Simulation summary

At the PBE+D3(BJ) level, the (100) surface plane of Ag₃PS₄ (Pmn2₁) (7.5 Å slab) shows an electron affinity χ of 3.66 eV.

According to DFT-PBE, the (100) surface of SiGe (Pmna) (6.0 Å film, hydrogen-capped) has an electron affinity χ of 3.32 eV.

According to rVV10, a 2D slab of ordered HfS₁.₅Se₀.₅ (Cm) (3L) has an electron affinity χ of 5.25 eV.

At the HSE06@PBE level, the (111) surface plane of antifluorite Mg₂Ge (11.1 Å slab) shows an electron affinity χ of 2.57 eV.

According to PBE+D3, the (101̄0) surface plane of ordered ZnS₀.₅Se₀.₅ (P6₃mc) (6.8 Å slab) has an electron affinity χ of 4.08 eV.

At the PBE+D3(BJ) level, a 2D slab of BiSbSeTe₂ (R3m) (number of layers: 1) (remark: doubtful) shows an electron affinity χ of 4.31 eV.

At the DFT-r2SCAN level, the (112̄0) surface plane of GaAlNP (P3m1) (7.0 Å slab) shows an electron affinity χ of 4.08 eV.

According to DFT-PBEsol, a (001) film of Na3PS4 (about 14 Å thick (on the ordered crystal's own axes)) has an electron affinity χ of 3.34 eV.